Calculated properties

According to PW91, Ni1 Sb1 in F4̄3m has a mean density of states in a window of roughly ±0.2 eV centred on EF of 0.851 states/eV per atom, an average Fermi velocity of 6.650 10⁵ m/s and a ΔE (vs. P63/mmc phase) of 427.4 meV per atom. According to DFT (r2SCAN), Cr1 O6 Rb1 V1 in Imma (remark: doubtful: it includes the strain energy of another functional's geometry) has a formation energy per atom of -1.99 eV atom⁻¹.